Calculated properties

rSCAN predicts that the neutral point defect Ge_Sn in orthorhombic ordered Sn₀.₅Ge₀.₅O₂ (space group Pnc2) (24-atom cell, from the pure elements) (remark: doubtful: it includes the strain energy of another functional's geometry) has a formation enthalpy of 0.56 eV.
DFT-r2SCAN gives the neutral point defect Hᵢ in rutile CrO₂ (24-atom cell, Cr-rich) a formation enthalpy of -1.09 eV.
DFT-r2SCAN gives a neutral vanadium antisite on the silicon site in cubic V₃Si (32-atom cell, Si-rich) (remark: doubtful: it includes the strain energy of another functional's geometry) a formation enthalpy of 2.36 eV.
rev-vdW-DF2 gives the neutral point defect Mo_W (next to 6 Te) in trigonal WMoS₂Te₂ (space group P3m1) (36-atom cell, from the pure elements) a formation enthalpy of -0.62 eV.